First-principles data

We ran GFN1-xTB (tight binding) on CuAg4Cl5 (space group #160) ((0001)-plane biaxial strain: +0.8%) and found that its calculated smallest direct gap is 1.903 eV.
When PbCu3 (space group #139) is calculated with r²SCAN, the formation energy is 0.26 eV/atom.